{"formula": "Ga2BaAs2O7", "sg": "R32", "case": "electrons as charge carriers", "xc": "HSE06+SOC", "300 K Seebeck coefficient when doped to 1e+18 carriers per cubic centimeter [μV/K]": -668, "300 K Seebeck coefficient when doped to 1e+19 carriers per cubic centimeter [μV/K]": -470, "300 K Seebeck coefficient when doped to 1e+20 carriers per cubic centimeter [μV/K]": -272, "300 K Seebeck coefficient when doped to 1e+21 carriers per cubic centimeter [μV/K]": -86}
{"formula": "Ga4InAgTe8", "sg": "C2", "case": "electrons as charge carriers", "xc": "HSE06+SOC", "300 K Seebeck coefficient when doped to 1e+18 carriers per cubic centimeter [μV/K]": -309, "300 K Seebeck coefficient when doped to 1e+19 carriers per cubic centimeter [μV/K]": -149, "300 K Seebeck coefficient when doped to 1e+20 carriers per cubic centimeter [μV/K]": -50}
{"formula": "alpha-CsHF2", "case": "electrons as charge carriers", "xc": "HSE06+SOC", "300 K Seebeck coefficient when doped to 1e+18 carriers per cubic centimeter [μV/K]": -407, "300 K Seebeck coefficient when doped to 1e+19 carriers per cubic centimeter [μV/K]": -216, "300 K Seebeck coefficient when doped to 1e+20 carriers per cubic centimeter [μV/K]": -70}
{"formula": "Cs2SiAs2", "sg": "Ibam", "case": "p-type transport", "xc": "r²SCAN+SOC", "300 K Seebeck coefficient when doped to 1e+18 carriers per cubic centimeter [μV/K]": 482, "300 K Seebeck coefficient when doped to 1e+19 carriers per cubic centimeter [μV/K]": 287, "300 K Seebeck coefficient when doped to 1e+20 carriers per cubic centimeter [μV/K]": 120, "300 K Seebeck coefficient when doped to 1e+21 carriers per cubic centimeter [μV/K]": 43}
{"formula": "tetragonal WSi2", "sg": "I4/mmm", "case": "electrons", "xc": "r²SCAN+SOC", "remark": "The undoped crystal's own electrons and holes change the coefficient by 10 μV/K or more up to 10²¹ per cm³ at 300 K, up to 10²¹ at 600 K and up to 10²¹ at 900 K, and the second set's often at heavier doping and lower temperature too. Those values hang on the overlap, and on giving electrons and holes the same relaxation time. HSE06 gives these bands no gap", "300 K Seebeck coefficient when doped to 1e+18 carriers per cubic centimeter [μV/K]": -1, "300 K Seebeck coefficient when doped to 1e+19 carriers per cubic centimeter [μV/K]": -1, "300 K Seebeck coefficient when doped to 1e+20 carriers per cubic centimeter [μV/K]": -1, "300 K Seebeck coefficient when doped to 1e+21 carriers per cubic centimeter [μV/K]": -1}
{"formula": "AlSO5H", "sg": "C2/c", "case": "electrons as charge carriers", "xc": "r²SCAN+SOC", "300 K Seebeck coefficient when doped to 1e+18 carriers per cubic centimeter [μV/K]": -402, "300 K Seebeck coefficient when doped to 1e+19 carriers per cubic centimeter [μV/K]": -212, "300 K Seebeck coefficient when doped to 1e+20 carriers per cubic centimeter [μV/K]": -68}
{"formula": "Be2SnSiAs4", "sg": "I-4", "case": "holes", "xc": "HSE06+SOC", "300 K Seebeck coefficient when doped to 1e+18 carriers per cubic centimeter [μV/K]": 358, "300 K Seebeck coefficient when doped to 1e+19 carriers per cubic centimeter [μV/K]": 195, "300 K Seebeck coefficient when doped to 1e+20 carriers per cubic centimeter [μV/K]": 95, "300 K Seebeck coefficient when doped to 1e+21 carriers per cubic centimeter [μV/K]": 34}
{"formula": "AgBiS2", "sg": "R-3m", "case": "holes", "xc": "HSE06+SOC", "300 K Seebeck coefficient when doped to 1e+18 carriers per cubic centimeter [μV/K]": 569, "300 K Seebeck coefficient when doped to 1e+19 carriers per cubic centimeter [μV/K]": 373, "300 K Seebeck coefficient when doped to 1e+20 carriers per cubic centimeter [μV/K]": 194, "300 K Seebeck coefficient when doped to 1e+21 carriers per cubic centimeter [μV/K]": 72}
{"formula": "β-GaNaO2", "case": "electrons as charge carriers", "xc": "r²SCAN+SOC", "300 K Seebeck coefficient when doped to 1e+18 carriers per cubic centimeter [μV/K]": -365, "300 K Seebeck coefficient when doped to 1e+19 carriers per cubic centimeter [μV/K]": -179, "300 K Seebeck coefficient when doped to 1e+20 carriers per cubic centimeter [μV/K]": -52}
{"formula": "NH4NaPO3F·H2O", "sg": "Pc", "case": "p-type transport", "xc": "HSE06+SOC", "remark": "The holes are so heavy that they may hop rather than move in bands, which the calculation assumes", "300 K Seebeck coefficient when doped to 1e+18 carriers per cubic centimeter [μV/K]": 783, "300 K Seebeck coefficient when doped to 1e+19 carriers per cubic centimeter [μV/K]": 585, "300 K Seebeck coefficient when doped to 1e+20 carriers per cubic centimeter [μV/K]": 387, "300 K Seebeck coefficient when doped to 1e+21 carriers per cubic centimeter [μV/K]": 188}
{"formula": "SnHgRb2Te4", "sg": "I-42m", "case": "p-type transport", "xc": "r²SCAN+SOC", "remark": "The undoped crystal's own electrons and holes change the coefficient by 10 μV/K or more up to 10¹⁸ per cm³ at 600 K and up to 10¹⁹ at 900 K, and the second set's often at heavier doping and lower temperature too. Those values, of which some even have their sign reversed, hang on the gap, and on giving electrons and holes the same relaxation time. r2SCAN usually makes a gap too narrow. HSE06 gives these bands a gap of 1.00 eV", "300 K Seebeck coefficient when doped to 1e+18 carriers per cubic centimeter [μV/K]": 496, "300 K Seebeck coefficient when doped to 1e+19 carriers per cubic centimeter [μV/K]": 306, "300 K Seebeck coefficient when doped to 1e+20 carriers per cubic centimeter [μV/K]": 154, "300 K Seebeck coefficient when doped to 1e+21 carriers per cubic centimeter [μV/K]": 52}
{"formula": "GeAsSe", "sg": "C2/m", "case": "electrons as charge carriers", "xc": "HSE06+SOC", "300 K Seebeck coefficient when doped to 1e+18 carriers per cubic centimeter [μV/K]": -525, "300 K Seebeck coefficient when doped to 1e+19 carriers per cubic centimeter [μV/K]": -333, "300 K Seebeck coefficient when doped to 1e+20 carriers per cubic centimeter [μV/K]": -162, "300 K Seebeck coefficient when doped to 1e+21 carriers per cubic centimeter [μV/K]": -45}
{"formula": "Ca4LuO10B3", "sg": "Cm", "case": "p-type transport", "xc": "r²SCAN+SOC", "remark": "The holes are so heavy that they may hop rather than move in bands, which the calculation assumes", "300 K Seebeck coefficient when doped to 1e+18 carriers per cubic centimeter [μV/K]": 753, "300 K Seebeck coefficient when doped to 1e+19 carriers per cubic centimeter [μV/K]": 555, "300 K Seebeck coefficient when doped to 1e+20 carriers per cubic centimeter [μV/K]": 356, "300 K Seebeck coefficient when doped to 1e+21 carriers per cubic centimeter [μV/K]": 160}
{"formula": "Sn4IrLi", "sg": "I4/mcm", "case": "p-type transport", "xc": "HSE06+SOC", "300 K Seebeck coefficient when doped to 1e+18 carriers per cubic centimeter [μV/K]": -21, "300 K Seebeck coefficient when doped to 1e+19 carriers per cubic centimeter [μV/K]": -20, "300 K Seebeck coefficient when doped to 1e+20 carriers per cubic centimeter [μV/K]": -15, "300 K Seebeck coefficient when doped to 1e+21 carriers per cubic centimeter [μV/K]": 23}
{"formula": "BaSrZn2O2Te2", "sg": "P3m1", "case": "electrons", "xc": "r²SCAN+SOC", "300 K Seebeck coefficient when doped to 1e+18 carriers per cubic centimeter [μV/K]": -304, "300 K Seebeck coefficient when doped to 1e+19 carriers per cubic centimeter [μV/K]": -129, "300 K Seebeck coefficient when doped to 1e+20 carriers per cubic centimeter [μV/K]": -66, "300 K Seebeck coefficient when doped to 1e+21 carriers per cubic centimeter [μV/K]": -44}
{"formula": "SnZnP2", "sg": "P-4m2", "case": "electrons as charge carriers", "xc": "HSE06+SOC", "300 K Seebeck coefficient when doped to 1e+18 carriers per cubic centimeter [μV/K]": -352, "300 K Seebeck coefficient when doped to 1e+19 carriers per cubic centimeter [μV/K]": -172, "300 K Seebeck coefficient when doped to 1e+20 carriers per cubic centimeter [μV/K]": -55}
{"formula": "CaBiO4CF", "sg": "Pcca", "case": "p-type transport", "xc": "HSE06+SOC", "remark": "The holes are so heavy that they may hop rather than move in bands, which the calculation assumes", "300 K Seebeck coefficient when doped to 1e+18 carriers per cubic centimeter [μV/K]": 793, "300 K Seebeck coefficient when doped to 1e+19 carriers per cubic centimeter [μV/K]": 595, "300 K Seebeck coefficient when doped to 1e+20 carriers per cubic centimeter [μV/K]": 398, "300 K Seebeck coefficient when doped to 1e+21 carriers per cubic centimeter [μV/K]": 210}
{"formula": "scheelite-type TaYO4", "case": "p-type transport", "xc": "HSE06+SOC", "300 K Seebeck coefficient when doped to 1e+18 carriers per cubic centimeter [μV/K]": 726, "300 K Seebeck coefficient when doped to 1e+19 carriers per cubic centimeter [μV/K]": 528, "300 K Seebeck coefficient when doped to 1e+20 carriers per cubic centimeter [μV/K]": 332, "300 K Seebeck coefficient when doped to 1e+21 carriers per cubic centimeter [μV/K]": 154}
{"formula": "orthorhombic Mo2ZrO8", "case": "p-type transport", "xc": "HSE06+SOC", "300 K Seebeck coefficient when doped to 1e+18 carriers per cubic centimeter [μV/K]": 706, "300 K Seebeck coefficient when doped to 1e+19 carriers per cubic centimeter [μV/K]": 508, "300 K Seebeck coefficient when doped to 1e+20 carriers per cubic centimeter [μV/K]": 312, "300 K Seebeck coefficient when doped to 1e+21 carriers per cubic centimeter [μV/K]": 132}
{"formula": "AlYO3", "sg": "R-3c", "case": "electrons as charge carriers", "xc": "HSE06+SOC", "300 K Seebeck coefficient when doped to 1e+18 carriers per cubic centimeter [μV/K]": -617, "300 K Seebeck coefficient when doped to 1e+19 carriers per cubic centimeter [μV/K]": -419, "300 K Seebeck coefficient when doped to 1e+20 carriers per cubic centimeter [μV/K]": -222, "300 K Seebeck coefficient when doped to 1e+21 carriers per cubic centimeter [μV/K]": -67}
{"formula": "Sc2O2(SeO3)", "sg": "P21/c", "case": "holes", "xc": "r²SCAN+SOC", "remark": "The holes are so heavy that they may hop rather than move in bands, which the calculation assumes", "300 K Seebeck coefficient when doped to 1e+18 carriers per cubic centimeter [μV/K]": 694, "300 K Seebeck coefficient when doped to 1e+19 carriers per cubic centimeter [μV/K]": 496, "300 K Seebeck coefficient when doped to 1e+20 carriers per cubic centimeter [μV/K]": 300, "300 K Seebeck coefficient when doped to 1e+21 carriers per cubic centimeter [μV/K]": 127}
{"formula": "Pr2O2S", "sg": "P-3m1", "case": "electrons as charge carriers", "xc": "hybrid DFT (HSE06)", "300 K Seebeck coefficient when doped to 1e+18 carriers per cubic centimeter [μV/K]": -494, "300 K Seebeck coefficient when doped to 1e+19 carriers per cubic centimeter [μV/K]": -299, "300 K Seebeck coefficient when doped to 1e+20 carriers per cubic centimeter [μV/K]": -125, "300 K Seebeck coefficient when doped to 1e+21 carriers per cubic centimeter [μV/K]": -33}
{"formula": "PdCsCl3", "sg": "Ibam", "case": "electrons as charge carriers", "xc": "r²SCAN+SOC", "300 K Seebeck coefficient when doped to 1e+18 carriers per cubic centimeter [μV/K]": -709, "300 K Seebeck coefficient when doped to 1e+19 carriers per cubic centimeter [μV/K]": -512, "300 K Seebeck coefficient when doped to 1e+20 carriers per cubic centimeter [μV/K]": -317, "300 K Seebeck coefficient when doped to 1e+21 carriers per cubic centimeter [μV/K]": -136}
{"formula": "Ba2PtO3", "sg": "Immm", "case": "electrons", "xc": "r²SCAN+SOC", "remark": "The undoped crystal's own electrons and holes change the coefficient by 10 μV/K or more up to 10¹⁹ per cm³ at 600 K and up to 10²⁰ at 900 K, and the second set's often at heavier doping and lower temperature too. Those values hang on the gap, and on giving electrons and holes the same relaxation time. r2SCAN usually makes a gap too narrow. HSE06 gives these bands a gap of 1.71 eV", "300 K Seebeck coefficient when doped to 1e+18 carriers per cubic centimeter [μV/K]": -582, "300 K Seebeck coefficient when doped to 1e+19 carriers per cubic centimeter [μV/K]": -386, "300 K Seebeck coefficient when doped to 1e+20 carriers per cubic centimeter [μV/K]": -198, "300 K Seebeck coefficient when doped to 1e+21 carriers per cubic centimeter [μV/K]": -50}
{"formula": "delafossite CuLaO2", "sg": "R-3m", "case": "electrons as charge carriers", "xc": "HSE06+SOC", "300 K Seebeck coefficient when doped to 1e+18 carriers per cubic centimeter [μV/K]": -559, "300 K Seebeck coefficient when doped to 1e+19 carriers per cubic centimeter [μV/K]": -362, "300 K Seebeck coefficient when doped to 1e+20 carriers per cubic centimeter [μV/K]": -176, "300 K Seebeck coefficient when doped to 1e+21 carriers per cubic centimeter [μV/K]": -51}
{"formula": "CaZn2(PO4)2", "sg": "P-1", "case": "holes", "xc": "HSE06+SOC", "remark": "The holes are so heavy that they may hop rather than move in bands, which the calculation assumes", "300 K Seebeck coefficient when doped to 1e+18 carriers per cubic centimeter [μV/K]": 719, "300 K Seebeck coefficient when doped to 1e+19 carriers per cubic centimeter [μV/K]": 521, "300 K Seebeck coefficient when doped to 1e+20 carriers per cubic centimeter [μV/K]": 323, "300 K Seebeck coefficient when doped to 1e+21 carriers per cubic centimeter [μV/K]": 124}
{"formula": "ZrAg2TeO6", "sg": "R-3", "case": "electrons as charge carriers", "xc": "HSE06+SOC", "300 K Seebeck coefficient when doped to 1e+18 carriers per cubic centimeter [μV/K]": -367, "300 K Seebeck coefficient when doped to 1e+19 carriers per cubic centimeter [μV/K]": -186, "300 K Seebeck coefficient when doped to 1e+20 carriers per cubic centimeter [μV/K]": -104, "300 K Seebeck coefficient when doped to 1e+21 carriers per cubic centimeter [μV/K]": -37}
{"formula": "Ag2BiScSe4", "sg": "P2/m", "case": "holes", "xc": "r²SCAN+SOC", "remark": "The undoped crystal's own electrons and holes change the coefficient by 10 μV/K or more up to 10¹⁸ per cm³ at 600 K and up to 10¹⁹ at 900 K, and the second set's often at heavier doping and lower temperature too. Those values hang on the gap, and on giving electrons and holes the same relaxation time. r2SCAN usually makes a gap too narrow. HSE06 gives these bands a gap of 0.70 eV", "300 K Seebeck coefficient when doped to 1e+18 carriers per cubic centimeter [μV/K]": 331, "300 K Seebeck coefficient when doped to 1e+19 carriers per cubic centimeter [μV/K]": 156, "300 K Seebeck coefficient when doped to 1e+20 carriers per cubic centimeter [μV/K]": 70, "300 K Seebeck coefficient when doped to 1e+21 carriers per cubic centimeter [μV/K]": 43}
{"formula": "YAgC2O6", "sg": "C2/c", "case": "p-type transport", "xc": "HSE06+SOC", "remark": "The holes are so heavy that they may hop rather than move in bands, which the calculation assumes", "300 K Seebeck coefficient when doped to 1e+18 carriers per cubic centimeter [μV/K]": 798, "300 K Seebeck coefficient when doped to 1e+19 carriers per cubic centimeter [μV/K]": 599, "300 K Seebeck coefficient when doped to 1e+20 carriers per cubic centimeter [μV/K]": 401, "300 K Seebeck coefficient when doped to 1e+21 carriers per cubic centimeter [μV/K]": 204}
{"formula": "ZnInGaO4", "sg": "R3m", "case": "electrons", "xc": "HSE06+SOC", "300 K Seebeck coefficient when doped to 1e+18 carriers per cubic centimeter [μV/K]": -316, "300 K Seebeck coefficient when doped to 1e+19 carriers per cubic centimeter [μV/K]": -138, "300 K Seebeck coefficient when doped to 1e+20 carriers per cubic centimeter [μV/K]": -36}
{"formula": "SrYAgSeS2", "sg": "Cmcm", "case": "electrons", "xc": "r²SCAN+SOC", "300 K Seebeck coefficient when doped to 1e+18 carriers per cubic centimeter [μV/K]": -492, "300 K Seebeck coefficient when doped to 1e+19 carriers per cubic centimeter [μV/K]": -297, "300 K Seebeck coefficient when doped to 1e+20 carriers per cubic centimeter [μV/K]": -124, "300 K Seebeck coefficient when doped to 1e+21 carriers per cubic centimeter [μV/K]": -35}
{"formula": "marcasite-type RuTe2", "sg": "Pnnm", "case": "holes", "xc": "HSE06+SOC", "300 K Seebeck coefficient when doped to 1e+18 carriers per cubic centimeter [μV/K]": 419, "300 K Seebeck coefficient when doped to 1e+19 carriers per cubic centimeter [μV/K]": 227, "300 K Seebeck coefficient when doped to 1e+20 carriers per cubic centimeter [μV/K]": 78, "300 K Seebeck coefficient when doped to 1e+21 carriers per cubic centimeter [μV/K]": 26}